First-principles data

CsSbCl6 in R-3, +1.2% biaxial strain in the (0001) plane
functional: DFT-LDA
average volume per atom: 27.2 A^3/atom

P$_2$PbZn in No. 122, (001) in-plane biaxial strain of +3%, no out-of-plane cell relaxation
functional: HISS
computed energy band gap: 0.66 eV